Simulation summary

CH3C(O)O* → CH3CO* + O* on Pt(111)
functional: optB88-vdW//rev-vdW-DF2
remark: the same calculation in rev-vdW-DF2 missed its lab check
E_a from the adsorbed reactant: 1.49 eV

reactant complex of the gas-phase abstraction Ru(C6H6)(chd) + F → Ru(cyclo[CH2CHCHCHCHCH])(C6H6) + HF, doublet; chd: 1,3-cyclohexadiene
functional: PW6B95-D3(BJ)//ωB97X-D3(BJ)
remark: not checked against measurements
enthalpy change from the free reactants at 298 K: -237.0 kJ mol⁻¹